Within LC-ωPBE-D3(BJ)/SMD//B3LYP-D4, Ga–O bond scission in Ga(OH)2(H2O)–OZn(OH)(H2O)2 (cluster model of In-, Ga-, Zn- or Sn-based oxides like IGZO or ITO) by H3PO4 in water (3 additional explicit water molecules, 1 M etchant, pathway in which the metal first binds the incoming group) (remark: this method missed its lab check; the metal has fewer neighbors than in many solids, so may react far more easily than its film; the metal may hold too few waters; ωB97M-V's barriers on metals are below measured ones; forms with a further bridge, which can be much lower, were left out) is found to have an activation free energy at 25 °C (largest rise from the reactants or any earlier minimum) of 49.0 kJ mol⁻¹ and a log10 k (Eyring, per bond, k in s⁻¹, 25 °C, 1 M etchant) of 4.2.
Within ωB97M-V/SMD//B3LYP-D4, the aqueous cleavage of the Si-F bond of Si(OSiH3)(OH)2-F (a cluster model of fluorinated SiO2) by water (alternative associative route rather than the lowest found, in neat water with 3 additional explicit waters) (remark: this method missed its lab check) is found to have an activation free energy at 25 °C (largest rise from the reactants or any earlier minimum) of 73.3 kJ mol⁻¹.
the attack of aqueous HF, accompanied by HCl, that breaks the Si–Si bond of the Si cluster model Si(SiH3)F2-SiH3 (reactants plus 3 explicit H2O, preformed etchant complex conc. 1 M, associative mechanism) was studied in ωB97M-V/C-PCM//B3LYP-D4 (remark: this method missed its lab check), where its activation free energy at 25 °C (largest rise from the reactants or any earlier minimum) equals 129.6 kJ mol⁻¹ and its decadic logarithm of the Eyring–Polanyi rate per bond in s⁻¹ at 25 °C with the pre-formed etchant complex at 1 mol dm⁻³ equals -9.9.
Within LC-ωPBE-D3(BJ)/SMD//B3LYP-D4, the aqueous cleavage of the In-P bond of InCl2(H2O)-PH2 (a cluster model of InP) by H3PO4 (3 further explicit waters, etchant at 1 mol/L, a path on which the metal first binds the new group) (remark: this method missed its lab check; the metal has fewer neighbors than in many solids, so may react far more easily than its film; the metal may hold too few waters; ωB97M-V's barriers on metals are below measured ones) is found to have an activation free energy at 25 °C (largest rise from the reactants or any earlier minimum) of 44.9 kJ mol⁻¹ and a log10 k (Eyring, per bond, k in s⁻¹, 25 °C, 1 M etchant) of 4.9.
Within LC-ωPBE-D3(BJ)/SMD//B3LYP-D4, the aqueous cleavage of the Hf-N bond of Hf(NH2)3-NHHf(NH2)3 (a cluster model of a nitrogen-rich nitride of Hf) by water (hydrolysis pathway, in pure water, 3 extra water molecules treated explicitly) (remark: this method missed its lab check; the metal has fewer neighbors than in many solids, so may react far more easily than its film; the metal may hold too few waters; ωB97M-V's barriers on metals are below measured ones; forms with a further bridge, which can be much lower, were left out) is found to have an activation free energy at 25 °C (largest rise from the reactants or any earlier minimum) of 57.3 kJ mol⁻¹ and a lg(k/s⁻¹) per bond from Eyring theory in pure H2O at 25 °C of 2.8.
HF attack on a Si(GeH3)3-GeH3 cluster representing SiGe with Si–Ge bond rupture in aqueous medium (extra explicit waters: 3, etchant: 1 M, mechanism: associative) was studied in PBE0-D3(BJ)/SMD//B3LYP-D4 (remark: this method missed its lab check; rough, as its top isn't a saddle; ωB97M-V's barriers for Ge and SiGe are far above those from measured etch rates), where its activation free energy at 25 °C (largest rise from the reactants or any earlier minimum) equals 131.9 kJ mol⁻¹ and its log10 k (Eyring, per bond, k in s⁻¹, 25 °C, 1 M etchant) equals -10.3.
Within ωB97M-V/C-PCM//B3LYP-D4, the aqueous cleavage of the In-O bond of In(OH)2(H2O)-OZn(OH)(H2O)2 (a cluster model of an oxide of In, Ga, Zn or Sn, such as IGZO or ITO) by HF2⁻ (3 additional explicit water molecules, 1 M etchant, pathway in which the metal first binds the incoming group) (remark: this method missed its lab check; the metal has fewer neighbors than in many solids, so may react far more easily than its film; the metal may hold too few waters; ωB97M-V's barriers on metals are below measured ones; forms with a further bridge, which can be much lower, were left out) is found to have an activation free energy at 25 °C (largest rise from the reactants or any earlier minimum) of 36.2 kJ mol⁻¹ and a log10 k (Eyring, per bond, k in s⁻¹, 25 °C, 1 M etchant) of 6.5.
the aqueous cleavage of the As-O bond of As(OH)2-OAs(OH)2 (a cluster model of the native oxide of a III-V compound of As) by H2O2 (keeping its O-O bond) (reactants plus 3 explicit H2O, etchant conc. 1 M, direct non-adduct route) was studied in LC-ωPBE-D3(BJ)/SMD//B3LYP-D4 (remark: this method missed its lab check; a lower path may exist), where its activation free energy at 25 °C (largest rise from the reactants or any earlier minimum) equals 89.3 kJ mol⁻¹ and its log10 k (Eyring, per bond, k in s⁻¹, 25 °C, 1 M etchant) equals -2.8.
Within LC-ωPBE-D3(BJ)/SMD//B3LYP-D4, the aqueous cleavage of the Ge-Ge bond of Ge(GeH3)(OH)2-GeH3 (a cluster model of germanium) by acid hydrolysis with H3O⁺ (extra explicit waters: 3, etchant: 1 M, mechanism: associative, path: alternative to the lowest found) (remark: this method missed its lab check; probably too high, as the hydronium must stay beside the bond; ωB97M-V's barriers for Ge and SiGe are far above those from measured etch rates) is found to have an activation free energy at 25 °C (largest rise from the reactants or any earlier minimum) of 195.6 kJ mol⁻¹.
rupture of the Si–O bond of SiF3-OSiH3 (a molecular model of SiO2) by F⁻-assisted water attack in aqueous medium (extra explicit waters: 3, etchant: 1 M, mechanism: associative) was studied in DLPNO-CCSD(T)/CBS//B3LYP-D4 plus ωB97M-V/SMD solvation (remark: this method missed its lab check), where its activation free energy at 25 °C (largest rise from the reactants or any earlier minimum) equals 65.1 kJ mol⁻¹ and its log10 k (Eyring, per bond, k in s⁻¹, 25 °C, 1 M etchant) equals 1.4.
Within PBE0-D3(BJ)/SMD//B3LYP-D4, Si–N bond cleavage in the silicon nitride cluster model Si(NH2)3-NH2 by F⁻ with NH4⁺ in aqueous solution (1 M pre-complexed etchant, +3 explicit H2O, associative route, alternative to the lowest route found) (remark: this method missed its lab check; ωB97M-V's Si-N barriers are far below those from measured etch rates) is found to have an activation free energy at 25 °C (largest rise from the reactants or any earlier minimum) of 44.3 kJ mol⁻¹.
the aqueous cleavage of the Si-O bond of Si(OSiH3)2(OH)-OSiH3 (a cluster model of SiO2) by water (helped by ethylenediamine) (3 further explicit waters, etchant at 1 mol/L, associative path) was studied in r2SCAN-D4/SMD//B3LYP-D4 (remark: this method missed its lab check), where its activation free energy at 25 °C (largest rise from the reactants or any earlier minimum) equals 42.7 kJ mol⁻¹ and its log10 k (Eyring, per bond, k in s⁻¹, 25 °C, 1 M etchant) equals 5.3.
Within ωB97M-V/SMD//B3LYP-D4, HBr attack on a GaCl2(H2O)-NH2 cluster representing GaN with Ga–N bond rupture in aqueous medium (microsolvated by 3 additional H2O, c(preassociated etchant) = 1 mol/L, entering ligand first adds to the metal center) (remark: this method missed its lab check; the metal has fewer neighbors than in many solids, so may react far more easily than its film; the metal may hold too few waters; ωB97M-V's barriers on metals are below measured ones) is found to have an activation free energy at 25 °C (largest rise from the reactants or any earlier minimum) of 50.9 kJ mol⁻¹ and a decadic logarithm of the Eyring–Polanyi rate per bond in s⁻¹ at 25 °C with the pre-formed etchant complex at 1 mol dm⁻³ of 3.9.
Within r2SCAN-D4/SMD//B3LYP-D4, the aqueous cleavage of the Si-F bond of Si(OSiH3)3-F (a cluster model of fluorinated SiO2) by acid hydrolysis with H3O⁺ (3 further explicit waters, etchant at 1 mol/L, an alternative to the lowest path found, associative path) (remark: this method missed its lab check; probably too high, as the hydronium must stay beside the bond) is found to have an activation free energy at 25 °C (largest rise from the reactants or any earlier minimum) of 102.6 kJ mol⁻¹.
HF-induced Si–N bond scission at the Si(OH)2-NH unit of the silicon nitride model ring Si(OH)2NH(SiH2NH)2 in water (extra explicit waters: 3, etchant: 1 M, mechanism: associative) was studied in LC-ωPBE-D3(BJ)/SMD//B3LYP-D4 (remark: this method missed its lab check; ωB97M-V's Si-N barriers are far below those from measured etch rates), where its activation free energy at 25 °C (largest rise from the reactants or any earlier minimum) equals 41.4 kJ mol⁻¹ and its log10 k (Eyring, per bond, k in s⁻¹, 25 °C, 1 M etchant) equals 5.5.
the H3PO4-induced splitting of the Si–N bond in a water-solvated silicon nitride cluster (SiF3-N(SiH3)2) (extra explicit waters: 3, etchant: 1 M, mechanism: associative) was studied in LC-ωPBE-D3(BJ)/SMD//B3LYP-D4 (remark: this method missed its lab check; ωB97M-V's Si-N barriers are far below those from measured etch rates), where its activation free energy at 25 °C (largest rise from the reactants or any earlier minimum) equals 36.0 kJ mol⁻¹ and its log10 k (Eyring, per bond, k in s⁻¹, 25 °C, 1 M etchant) equals 6.5.